Calculated properties

With r²SCAN+rVV10, we obtain for IrN4F2 [I41/a] a magnetic moment of 0.00 μB/atom.